At the LAK level, BaIrS2 in Cmcm (remark: doubtful: it includes the strain energy of another functional's geometry) shows a formation energy from the elements of -1.33 eV per atom.